## AgCu in #123, -1% uniaxial strain along [100]
AM05 results
D(E) averaged from about 0.2 eV below to about 0.2 eV above EF: 0.289 states/eV per atom

## LaSeI in #62
hybrid DFT (HSE06) results
theoretical VBM–CBM gap: 3.71 eV

## Ni2CrSe4 in P-42m
rev-vdW-DF2 results
atomic volume: 21.1 Å^3/atom

## SbAs3Se2Te4 in #6
r²SCAN+D3(BJ) results
average As-site bond length (6 nearest neighbors): 2.833 Å